DFT results

SevenNet-l3i5 (machine-learned potential) run on PbZn5Te6 (P3m1) finished: V/N = 32 Å³/atom
PBEsol run on Mg2Zn2SSe2Te (Amm2) finished: V/N = 25 Å³/atom